First-principles data

1. amorphous InGaZnO4, O atom (neighbours Ga at 1.81 Å (which has 3 O), Zn at 2.01 Å (4 O), In at 2.11 Å (5 O); 4.11 Å from the defect) at an O vacancy holding one H (charge 0; as H on metal; the missing O was bonded to 1 Ga and 2 Zn; nearest metals Zn at 1.9 Å, Ga at 1.9 Å, Zn at 2.2 Å, Ga at 2.8 Å and Zn at 2.9 Å): LAK on r2SCAN geometries (remark: not checked against measurements; a learned potential made the glass; the structure isn't a minimum in HSE06; this form is never the stable one in HSE06) isotropic ¹⁷O hyperfine coupling -43.0 MHz, principal ¹⁷O hyperfine value (smallest in size) -29.5 MHz, principal ¹⁷O hyperfine value (middle in size) -30.0 MHz, principal ¹⁷O hyperfine value (largest in size) -69.5 MHz